Simulation summary

According to optB86b-vdW, TaC (P63/mmc) has a density of states within about 0.2 eV of the Fermi energy of 0.421 states/eV per atom.

According to LDA, GeSc$_{4}$Te$_{7}$ (P$\bar{3}$m1) (remark: doubtful: it includes the strain energy of another functional's geometry) has an E$_{f}$ of -0.98 eV/atom.